- the reaction CH3C(CH2)CH3* → CH3C(CH)CH3* + H* on Si-terminated hexagonal MoSi2(10-11): RPBE//rev-vdW-DF2 activation barrier from the adsorbed reactant 0.98 eV, energy of the transition state relative to the gas-phase reactant 0.58 eV
- amorphous InGaZnO4, O atom (bonded to 2 In and 1 Zn; 3.59 Å from the defect) at an O vacancy holding one H (charge +1; as H on metal; the missing O was bonded to 1 In, 1 Ga and 1 Zn; nearest metals In at 1.9 Å, Ga at 2.3 Å, Zn at 2.4 Å, In at 2.8 Å and In at 3.4 Å): HSE06 on r2SCAN geometries (remark: such values missed their lab check; a learned potential made the glass) quadrupole coupling C_Q of ¹⁷O 5.15 MHz
- single Nb atom on free-standing ML 1H-MoS$_{2}$ with an in-plane S divacancy, both vacancies in the top face at adjacent sites, where it lands from above, in a periodic sheet of 79 atoms: r2SCAN+rVV10 highest filled level relative to the vacuum (on the atom's side) -5.24 eV, lowest empty level relative to the vacuum (on the atom's side) -4.67 eV
- bare anatase-phase TiO$_{2}$ (101) substrate, Cl atom (in Cl3Hf; bonded to Hf, and to Ti of the surface; one of 2 alike) of the adsorbed product of the step HfCl4 → HfCl3* + Cl*, coverage 0.86 per nm²: r2SCAN ΔSCF on r2SCAN+rVV10 geometries (remark: not checked against measurements; the product may have lower forms) core-level Cl 2p3/2 binding-energy shift (relative to Cl bonded to Hf in gaseous HfCl4) -2.40 eV, initial-state part of the Cl 2p3/2 shift (relative to Cl bonded to Hf in gaseous HfCl4) -0.88 eV, final-state (screening) part of the Cl 2p3/2 shift (relative to Cl bonded to Hf in gaseous HfCl4) -1.52 eV